{"formula": "single adatom of W on Cu(100) with one quarter of its top-layer sites taken by Au", "xc": "r²SCAN+rVV10", "remark": "a lower site may have been missed; functionals disagree on its spin; the added element's arrangement is assumed", "dTS(ad–Cu), shortest, lowest-barrier hop [Å]": 2.41, "adatom height at the transition state of the easiest hop, relative to the clean surface's outermost atom [Å]": 1.81, "Bader charge at the saddle point for the most favorable hop [e]": 0.36, "absolute value of the Hirshfeld-projected spin moment on the adatom, easiest-hop TS [Bohr magnetons]": 3.66}